First-principles data

Task: estimate the DFT (LDA) result for a parallel bilayer of HfS2 in AbC CaB stacking (sites labeled bottom to top, uppercase for anions and lowercase for cations) (remark: not checked against measurements).
Answer: energy relative to AbC AbC stacking 69.37 meV per unit cell and interlayer spacing between the facing atomic planes 3.369 Å

Q: What does optB86b-vdW give for monolayer SnS$_{2}$ on monolayer HfS$_{2}$ (parallel, AbC BcA stacking) (site order bottom to top, uppercase = anion, coherently strained layers) (remark: not checked against measurements; sensitive to the choice of valence shells)?
A: The energy relative to AbC AbC stacking is 15.42 meV per unit cell and the interlayer spacing between the facing atomic planes is 3.060 Å.

Task: estimate the HSE06-D3(BJ) on r2SCAN+rVV10 geometries result for a parallel bilayer of HfSe2 on ZrSe2 midway between AbC AbC and AbC BcA stacking (site order bottom to top, uppercase = anion, coherently strained layers) (remark: not checked against measurements; sensitive to the layer spacing, which this method didn't relax).
Answer: energy relative to AbC AbC stacking 45.43 meV per unit cell

Task: estimate the optB86b-vdW result for a parallel bilayer of PtS2 in AbC CaB stacking (sites lettered from the bottom, anions in capitals) (remark: not checked against measurements; sensitive to the choice of valence shells).
Answer: energy relative to AbC AbC stacking 123.30 meV per unit cell and interlayer spacing between the facing atomic planes 3.618 Å

Task: estimate the HSE06-D3(BJ) on r2SCAN+rVV10 geometries result for a parallel bilayer of PtSe2 on HfS2 in AbC CaB stacking (site order bottom to top, uppercase = anion, coherently strained layers) (remark: not checked against measurements; sensitive to the layer spacing, which this method didn't relax).
Answer: energy relative to AbC AbC stacking 137.40 meV per unit cell

Q: What does r2SCAN+rVV10 give for monolayer SnSe$_{2}$ on monolayer HfSe$_{2}$ (parallel, AbC BcA stacking) (site order bottom to top, uppercase = anion, coherently strained layers) (remark: not checked against measurements)?
A: The energy relative to AbC AbC stacking is 13.97 meV per unit cell, the interlayer spacing between the facing atomic planes is 3.221 Å, the electrostatic potential step (vacuum above minus below) is -73.4 mV, the interlayer shear mode of rigid layers is 11.3 cm-1, the interlayer breathing mode of rigid layers is 26.2 cm-1 and the electron transfer from the lower layer to the upper is 2.19 ×10¹² cm⁻².

Task: estimate the rev-vdW-DF2 result for a parallel bilayer of SnS2 midway between AbC AbC and AbC BcA stacking (sites lettered from the bottom, anions in capitals) (remark: not checked against measurements; sensitive to the choice of valence shells).
Answer: energy relative to AbC AbC stacking 25.17 meV per unit cell and interlayer spacing between the facing atomic planes 3.103 Å

Task: estimate the r2SCAN+rVV10 result for a parallel bilayer of PtSe2 with its upper layer shifted 5/12 of the cell's long diagonal from AbC CaB stacking (sites lettered from the bottom, anions in capitals, AbC AbC is at 1/3) (remark: not checked against measurements).
Answer: energy relative to AbC AbC stacking 18.51 meV per unit cell and interlayer spacing between the facing atomic planes 3.025 Å

Task: estimate the DFT (LDA) result for a parallel bilayer of PtSe2 on ZrS2 in AbC CaB stacking (site order bottom to top, uppercase = anion, coherently strained layers) (remark: not checked against measurements).
Answer: energy relative to AbC AbC stacking 93.67 meV per unit cell, interlayer spacing between the facing atomic planes 3.459 Å and electrostatic potential step (vacuum above minus below) 238.5 mV